DFT results

Meep, on r2SCAN with the gap of HSE06 predicts that BiMn2O5 (Pbam, #55) (gap: HSE06, wavelength: 270, period: 100, width: 30, height: 150) has a wire-grid extinction ratio at 270 nm of 22.0 dB and a wire-grid transmittance at 270 nm of 55 %.
Meep, on r2SCAN with the gap of HSE06 predicts that GaCrTeO6 (P42nm, #102) (gap: HSE06, wavelength: 270, period: 74, width: 22, height: 111) has a wire-grid extinction ratio at 270 nm of 0.6 dB and a wire-grid transmittance at 270 nm of 94 %.